First-principles data

* SrIr₂Si₂, (100) slab, ~8 Å thick, indexed on the ordered crystal's axes, outermost Ir replaced by Co: HSE06 DOS near EF (about ±0.2 eV) 0.493 states/eV per atom